Formula & Space group & Theory & Calculated lowest direct band gap minus fundamental band gap from the optimally tuned hybrid [eV] \\
\hline
pyroxene-type BiGaO₃ & - & an optimally tuned hybrid (PBE-based, with a spin-orbit correction) & 0.06 \\
CuBe₂AlTe₄ & I4̄2m & an optimally tuned hybrid (PBE-based, with a spin-orbit correction) & 0.12 \\